Calculated properties

HSE06 on r²SCAN+rVV10 geometries run on freestanding (001)-oriented ZrO2 thin film 6 cation layers thick, cut from the ferroelectric orthorhombic Pca2_1 phase, polar axis ∥ c, 1×2 cell (53 Å²), F⁻ added on the (+) face and O→F substitution on the (−) face, 1 each per cell (remark: this method missed its lab check; the k-mesh can miss a band edge) finished: E_vac − E_VBM(bulk) at the positive polar surface = 9.04 eV, bulk-referenced ionization potential of the negatively polarized surface = 8.52 eV
one-shot HSE06 on r²SCAN+rVV10 orbitals and geometries run on freestanding (111)-oriented Hf0.5Zr0.5O2 thin film 2 cation layers thick, cut from the ferroelectric orthorhombic Pca2_1 phase, in-plane cell relaxed, areas from the as-cut cell, no adsorbates, polar axis along [001], Hf and Zr on alternating planes, faces identified by the as-cut polarization (remark: not checked against measurements; the film left that phase as it relaxed, and what it became depends on the search; the k-mesh can miss a band edge) finished: ionization potential (IP) on the positive-polarization side = 8.18 eV, ionization energy of the negative polar surface = 8.58 eV, electron affinity (positive polarization face) = 2.22 eV, electron affinity (negative polarization face) = 2.62 eV, computed band gap (counting any surface states) = 6.0 eV
r²SCAN+rVV10 run on freestanding (010)-oriented HfO2 thin film 5 cation layers thick, cut from the ferroelectric orthorhombic Pca2_1 phase, polar axis along c, clean surfaces (remark: not checked against measurements; it may have no barrier to the lower form; only metastable; the k-mesh can miss a band edge) finished: ionization energy of the surface with the higher vacuum level = 7.44 eV, lower of the two faces' vacuum levels minus the valence band edge energy = 7.37 eV, EA (higher-vacuum-level surface) = 3.39 eV, electron affinity Eea of the termination with the lower vacuum energy = 3.32 eV, computed band gap (counting any surface states) = 4.0 eV